{"compound": "the gas-phase dissociation iPr-fmd⁻ → (CH3)2CHNCHNC(CH3)2⁻ + H", "system": "parent molecule: the neutral radical of the N,N'-diisopropylformamidinato ligand", "method": "ωB97M-V//ωB97X-D3(BJ)", "remark": "not checked against measurements", "dissociation energy at 0 K [eV]": 3.51}
{"compound": "gas-phase dissociation CuF(vtms)⁺ (rearranged) → CuF⁺ + SiMe3(vinyl)", "system": "vtms: vinyltrimethylsilane", "method": "ωB97M-V//ωB97X-D3(BJ)", "remark": "not checked against measurements; the double hybrid and the other functionals disagree", "dissociation energy at 0 K [eV]": 3.57}